Computed values

Hf6ZrCN6 (Cm, No. 8), sulfur at the nitrogen position (site 2 of 6), 1-in-18 replacement | PBEsol | substitution energy E_sub 2.53 eV
LaYSeS (R3m, No. 160), scandium at the yttrium position, 1-in-7 replacement | r²SCAN | substitution energy E_sub 0.57 eV
Co2Al5 (P63/mmc, No. 194), lead at the cobalt position (12-fold site), 1-in-8 replacement | HSE06 | substitution energy E_sub 4.99 eV
pyrite-type PdN2 (Pa-3), Ta substituting for Pd, 1 in 16 | r²SCAN (remark: doubtful) | substitution energy E_sub -0.54 eV
Mg5Zn3O8 (I4/mmm, No. 139), aluminum at the magnesium position (site 2 of 2), 1-in-10 replacement | r2SCAN+D3(BJ)-ATM | substitution energy E_sub 1.86 eV
Ca2RhAgN (P4/mmm, No. 123), cadmium at the calcium position, 1-in-12 replacement | HSE06 | substitution energy E_sub 1.90 eV
ilmenite-type ZnGeO3 (R-3), Sc substituting for Zn, 1 in 8 | MS-PBEl (remark: doubtful: it includes the strain energy of another functional's geometry) | substitution energy E_sub -3.59 eV
La2Ag4InGa3 (P-4m2), Sn substituting for In, 1 in 4 | PET-MAD-S 1.6 (machine-learned potential) | substitution energy E_sub -0.08 eV